First-principles data

Formula  Symmetry  Theory  Result
VRu2B  P63/mmc, No. 194  r2SCAN  largest atomic moment 1.48 μB; magnetisation 0.37 T; size of the spin polarisation at Fermi level 8 %; lead of parallel spins over the best other order 43 meV per magnetic atom
Fe6SiP2  P-6, No. 174  r2SCAN with spin-orbit coupling in second variation  orbital moment of the most magnetic atom in r2SCAN 0.046 μB
ZrAs2Se5  P-6m2  r2SCAN+rVV10  calculated band gap 0.00 eV
Mn2CuGa  P4/mmm, No. 123  r2SCAN  largest atomic moment 3.70 μB; magnetisation 0.00 T; size of the spin polarisation at Fermi level 0.00 %; lead of parallel spins over the best other order -84.6 meV per magnetic atom
FeInTh2PO5  P4/nmm, No. 129  r2SCAN  density 7.75 g/cm³; energy above competing phases 102 meV/atom; cohesive energy 6.48 eV/atom; states at Fermi level 0.02 per eV per atom
BaNb2Ni  P4/nmm, No. 129  r2SCAN  calculated band gap 0.00 eV
LiSi2N3  Imm2, No. 44  r2SCAN  energy of formation -1.26 eV/atom
BiTa2S7  P-1, No. 2  r2SCAN+rVV10  calculated least direct gap 0.18 eV
copper phosphate (Cu3(PO4)2)  P21/c, No. 14  HSE06  calculated least direct gap 3.70 eV
ScMo(BO3)2  R-3, No. 148  r2SCAN  net moment 0.00 μB/atom
CrRu2Ir  Cmcm, No. 63  r2SCAN  net moment 0.20 μB/atom
Nb2MoTe4  P21/m, No. 11  r2SCAN+rVV10  net moment 0.00 μB/atom